Simulation summary

At the r²SCAN level, the (100) surface of BaPd2Ag4 (I4/mmm) (10.5 Å film) shows a theoretical E<sub>g</sub> of 0.00 eV.

At the HSE12s level, the (001) facet of CeRuSn (C2/m) (19.2 Å thin film) shows an electron work function of 4.13 eV.